Formula	Symmetry	System	Theory	Remark	Energy of formation [eV]
MgPb₃S₃Se	R3m	neutral missing Pb atom (site 2 of 3), pure-element reservoirs, 32-atom supercell	DFT-PBEsol	-	2.1
MgRuAs (magnesium ruthenium arsenide)	P-62m	neutral missing Ru atom, pure-element reservoirs, 54-atom supercell	DFT (LDA)	doubtful: it includes the strain energy of another functional's geometry	0.8